First-principles data

We ran derived from the RPA on the volume (on r2SCAN's orbitals) on BaYAuSe3 (No. 63) and found that its density (RPA) is 6.91 g/cm³.
We ran HSE06 on SrO2 (strontium peroxide) (No. 15) and found that its theoretical bandgap is 5.18 eV.
When Be2VO4 (No. 64) is calculated with r2SCAN+U, the largest atomic magnetic moment is 0.80 Bohr magnetons, the μ_0M is 0.00 T and the energy change from FM to the most stable non-FM ordering is -18 meV per magnetic atom.
We ran r2SCAN+rVV10 on Ag2CuSeO4 (No. 69) and found that its calculated density is 6.56 g/cm³, its formation energy ΔE_cp relative to the most competing phases is 292 meV per atom, its cohesive energy E_c is 3.42 eV atom⁻¹ and its density of states at the Fermi level is 0.36 per eV per atom.